Q: What does r²SCAN give for an In atom (bonded to 5 O; 2.62 Å from the defect) at interstitial H (charge -1; as a hydroxyl; nearest metals Ga at 2.5 Å, Zn at 2.5 Å, In at 2.6 Å, In at 2.6 Å and Zn at 3.3 Å) in amorphous InGaZnO4 quenched at 3 K/ps (remark: such values missed their lab check, which had only other elements; a learned potential made the glass; it may ionize in a larger cell; metals trap two of the electrons, and in HSE06 such forms are almost never as stable as charge +1)?
A: The ¹¹⁵In quadrupolar coupling constant C_Q is -245 MHz and the EFG tensor asymmetry is 0.87.

Q: What does ωB97M-V/SMD//B3LYP-D4 with no outer waters give for Al(C6H5O2)(H2O)4²⁺ (aq) (octahedral, singlet, ligand bound by 1 phenolic O and 1 phenolic OH, protonated at coordinated phenolic O; ligand, in any protonation state: catecholate)?
A: The net atomic charge of aluminum from intrinsic atomic orbitals is 1.54 e, the intrinsic atomic orbital charge on the catecholate ligand is -0.45 e, the mean IAO charge of the aqua ligands is 0.23 e and the IAO charge on the most positive H is 0.461 e.

Q: What does r2SCAN on r2SCAN+rVV10 geometries give for an F atom (in C5HF6O2; bonded to C; one of 6 alike) of reacted hexafluoroacetylacetone (enol) (split into C5HF6O2 (on Zr) and H (on O)) on bare monoclinic ZrO2(-111) (coverage 0.75 per nm²) (remark: other products may be lower)?
A: The Bader charge on F in the ground state is -0.66 e, the F Bader charge (core-hole state, incl. hole charge) is 0.06 e, the extra electrons in the adsorbate's Bader volumes with the core hole relative to the ground state (overestimate of charge transfer) is 0.09 and the full span of initial-state F 1s XPS shifts within the set of like atoms (highest − lowest) is 0.43 eV.

Q: What does RPBE//rev-vdW-DF2 give for the reaction MoO2Cl2* + SiCl3* → MoO2Cl* + SiCl4* on Si-terminated hexagonal MoSi2(10-11) (remark: this method puts whole depositions too far uphill)?
A: The Δ_rE for separately adsorbed species is -0.16 eV.

Task: estimate the harmonic transition-state theory on r2SCAN+rVV10//rev-vdW-DF2 result for IrO_ads → Ir_ads + O_ads on the (211) surface of iridium (remark: the same calculation in rev-vdW-DF2 missed its lab check on barriers; the barrier may be too low, as DFT didn't follow the whole path).
Answer: decadic logarithm of the forward rate coefficient in s⁻¹ at 200 °C 0.2, decadic logarithm of the forward rate coefficient in s⁻¹ at 300 °C 2.3, decadic logarithm of the forward rate coefficient in s⁻¹ at 400 °C 3.8 and log₁₀(k_−1/s⁻¹), reverse step, per site with θ = 1 for each reacting adsorbate, T = 300 °C 3.3

Task: estimate the optB88-vdW//rev-vdW-DF2 result for BH2Cl* dissociation to BH2* + Cl* at the (110) surface of molybdenum (remark: not checked against measurements).
Answer: Δ_rE for separately adsorbed species -0.92 eV

Task: estimate the a collision-limit estimate on ωB97M(2)//PBE0-D3(BJ) result for the gas-phase reaction [Ga(OMe)3]2 → 2 Ga(OMe)3 (remark: not checked against measurements).
Answer: upper bound on log10(k∞/s⁻¹) at 200 °C -2.6, upper bound on log10(k∞/s⁻¹) at 300 °C 1.3 and upper bound on log10(k∞/s⁻¹) at 400 °C 4.0

Task: estimate the LDA result for t-phase Hf0.5Zr0.5O2 (space group P42/nmc) (clamped to the polar phase's (101) plane at +1% biaxial strain, in its own lowest orientation, one quasi-random Hf16Zr16O64 cell) (remark: not checked against measurements).
Answer: ε_∞ (mean) 5.39

Task: estimate the r²SCAN result for a Zn atom (bonded to 4 O at 1.94 to 2.00 Å) (the higher in coupling of 2 such) in amorphous mixed oxide of indium, gallium and zinc in the atomic proportions 3:1:2 (defect-free, quenched sample 2) (remark: such values missed their lab check; a learned potential made the glass).
Answer: nuclear quadrupole coupling constant C_Q of ⁶⁷Zn 30.2 MHz and EFG tensor asymmetry 0.22

Q: What does r²SCAN give for an O atom (bonded to 1 In and 2 Ga; 2.60 Å from the defect) at interstitial H (charge +1; as a hydroxyl; nearest metals Ga at 2.4 Å, Zn at 2.5 Å, Ga at 3.2 Å, In at 3.3 Å and In at 3.6 Å) in amorphous mixed oxide of indium, gallium and zinc in the atomic proportions 1:1:2 (remark: such values missed their lab check; a learned potential made the glass)?
A: The NQCC C_Q for ¹⁷O is 4.97 MHz and the EFG tensor asymmetry is 0.55.

Task: estimate the rev-vdW-DF2//r2SCAN+rVV10 result for the reaction [C4H9S]* + MoO2Cl2 → Cl* + [C4H9S]MoO2Cl at a full inhibitor layer of butanethiol (bound by BuSH → C4H9S* + H*; 0.8 per nm²) on clean, unfunctionalized surface of amorphous HfO2 (1.19 nm² cell) (remark: not checked against measurements; one patch of a glass that a learned potential made).
Answer: overall reaction energy, separated reactants to separated products -0.32 eV

Q: What does B2GP-PLYP-D3(BJ)//ωB97X-D3(BJ) give for the fragmentation of an isolated C4H2 molecule into C2H⁻ and C2H upon electron attachment (parent molecule: butadiyne) (remark: not checked against measurements)?
A: The thermochemical threshold E_th(0 K) is 4.21 eV.

Task: estimate the PBE0-D3(BJ)/SMD//B3LYP-D4 result for the reaction of SiH(NH2)2-NHSiH3 (H-rich nitride or polysilazane model cluster) with HF2⁻ in water to break the Si–N bond (3 further explicit waters, etchant at 1 mol/L, associative path) (remark: this method missed its lab check; the change with temperature is unreliable; probably overstates the barrier, as another protonated group would leave first; ωB97M-V's Si-N barriers are far below those from measured etch rates).
Answer: log10(k_Eyring/s⁻¹) per bond at 80 °C with 1 mol/L etchant 2.5

Q: What does ωB97M-V/SMD//B3LYP-D4 give for the Ga(OH)2(H2O)-OSn(OH)3 + HCl reaction in water (Ga-O cleavage, cluster model of In, Ga, Zn or Sn oxide, e.g. IGZO, ITO) (3 further explicit waters, etchant at 1 mol/L, its parts already together, a path on which the metal first binds the new group) (remark: this method missed its lab check; includes the metal's uptake of water; the metal may hold too few waters; forms with a further bridge, which can be much lower, were left out)?
A: The free energy of the pre-reaction complex with respect to the isolated reactants at 25 °C is -96.2 kJ mol⁻¹, the Gibbs energy of activation for TS1 measured from the separated reactants (Ga-Cl formation and H transfer, 25 °C) is -81.1 kJ mol⁻¹, the ΔG(INT) relative to isolated reactants (bond unbroken, new metal-bound group other than H₂O, T = 25 °C) is -105.8 kJ mol⁻¹ and the Gibbs free energy of the product complex relative to the separated reactants at 25 °C is -98.9 kJ mol⁻¹.

Q: What does scalar-relativistic CCSD(T) give for an isolated neutral Cl–Te atom pair (lowest electronic state found, classical scattering by the repulsive part of the potential, by centre-of-mass energy) (remark: not checked against measurements)?
A: The momentum-transfer cross section at 100 eV is 4.61 Å², the momentum-transfer cross section at 300 eV is 2.73 Å² and the momentum-transfer cross section at 1000 eV is 1.39 Å².

Q: What does ωB97M-V/SMD//B3LYP-D4 give for silicon–hydrogen bond scission in SiF3-H on reaction with HF2⁻ under aqueous conditions (3 further explicit waters, etchant at 1 mol/L, associative path) (remark: this method missed its lab check; no saddle was found, so a constrained structure stands in for it)?
A: The electronic energy of the Si–F bond-forming first transition state with respect to the separated reactants is -19.1 kJ mol⁻¹.